DFT results

MnFePd₃Ni₃ intermetallic (Pmmm, #47) | PBEsol | magnetic moment: 1.22 μB per atom
Co3NiFe4 (Im-3m) | BLYP | magnetic moment: 2.07 μB per atom
VAu₄Cd intermetallic (P2₁, #4) | PBE | magnetic moment: 0.00 μB per atom
MnFeCo intermetallic (P3m1, #156), uniaxial strain ∥ [112̄0]: +1.6% | PBEsol (remark: doubtful) | magnetic moment: 0.09 μB per atom
BaSrMn2O6 (Fm-3m) | PBE (remark: not the ground state) | magnetic moment: 0.60 μB per atom
vanadium nickel silicide VNiSi (F4̄3m, #216), [001]–[110] shear strain: +2.25% | PBE | magnetic moment: 0.31 μB per atom
iron(III) oxide (Fe₂O₃) (R3̄c, #167) | revPBE | magnetic moment: 0.40 μB per atom; vs experimental value: saturation moment per atom = 0.002 μB (α (hematite), in a saturating field, along perpendicular to [111], weak ferromagnetic moment of canted antiferromagnet)
gallium nickel oxide GaNiO₃ (R3̄, #148) | PBE (remark: not the ground state; doubtful: the run may have ended in a false, metastable or unconverged electronic or spin state) | magnetic moment: 0.00 μB per atom
vanadium tantalum niobium oxide VTa₂NbO₈ (Cmm2, #35) | LAK | magnetic moment: 0.33 μB per atom
BiMnO3 (R3m) | LDA | magnetic moment: 0.80 μB per atom; vs experimental value: BiMnO3 (phase not stated): saturation moment per atom = 0.72 μB (polycrystal, bulk)
VAu₄ intermetallic (I4/m, #87) | LDA | magnetic moment: 0.35 μB per atom; vs experimental value: saturation moment per atom = 0.2 μB (0 K, approximate value, ordered alloy)
V₂SbAsS₆ (Cm, #8), lattice fixed to that of V₂PAsS₆ | LDA | magnetic moment: 0.39 μB per atom
Ca₃Fe₂Ge₄O₁₄ (P321, #150) | r2SCAN | magnetic moment: 0.00 μB per atom
hafnium molybdenum titanium oxide HfMoTi₂O₈ (Pmmm, #47) | revTPSS | magnetic moment: 0.17 μB per atom
ErNbO4 (I-4m2), +2% biaxial strain in the (001) plane | HSE06 | magnetic moment: 0.50 μB per atom
FeCoPt intermetallic (Imm2, #44), [010] axis strained by +2%, remaining dimensions unchanged | PBEsol | magnetic moment: 1.59 μB per atom
MnCoPtNi intermetallic (Pmmm, #47) | PBE | magnetic moment: 1.41 μB per atom
tantalum chromium ruthenium nitride TaCrRu₂N₄ (P3m1, #156) | PBEsol | magnetic moment: 0.20 μB per atom
vanadium niobium oxide VNbO₄ (I4̄m2, #119), ↑↓↑↓ spin stacking of (001) planes | PBE+rVV10L | magnetic moment: 0.00 μB per atom
Fe₂Co₂PdNi₃ intermetallic (Pmm2, #25), +3% (001) biaxial strain | PBEsol | magnetic moment: 1.40 μB per atom
Nb4CrGe3 (I4/mcm) | PBE | magnetic moment: 0.00 μB per atom
FeSb (P63/mmc), spins alternating (0001) planes | PBEsol | magnetic moment: 0.00 μB per atom
MnC₂O₆ (P2₁/c, #14), ↑↓↑↓ spin stacking of (001) planes | revTPSS | magnetic moment: 0.00 μB per atom
potassium lanthanum nickel oxide KLaNiO₃ (C2/m, #12) | PBE+U | magnetic moment: 0.00 μB per atom
rock-salt chromium mononitride (Fm3̄m, #225) | r2SCAN (remark: not the ground state) | magnetic moment: 1.47 μB per atom
CaCu5-type LaCo5 (P6/mmm), +2% biaxial strain in the (0001) plane, other dimensions held | LDA | magnetic moment: 1.14 μB per atom; vs experimental value: unstrained LaCo5 (CaCu5 type, P6/mmm): saturation moment per atom = 1.18 μB
magnesium nickel titanium oxide MgNiTi₂O₆ (R3, #146), +2% (0001) biaxial strain | r2SCAN | magnetic moment: 0.20 μB per atom
magnesium cobalt oxide MgCoO₂ (P3m1, #156) | revPBE (remark: not the ground state) | magnetic moment: 0.75 μB per atom
Co₂PdNi intermetallic (P6̄m2, #187) | RPBE | magnetic moment: 1.17 μB per atom
manganese vanadium arsenide Mn₃VAs₃ (C2/m, #12) | PBE | magnetic moment: 1.09 μB per atom
lithium osmium iron nitride Li₂OsFeN₆ (R3̄, #148), at p = 16 GPa | optB86b-vdW | magnetic moment: 0.00 μB per atom
Fe₃Co₄Ni₅ intermetallic (P2/m, #10) | PBEsol | magnetic moment: 1.43 μB per atom